DFT results

KEu2Br6 in P-31m by r2SCAN+rVV10 -> magnetic moment per atom 1.44 Bohr magnetons per atom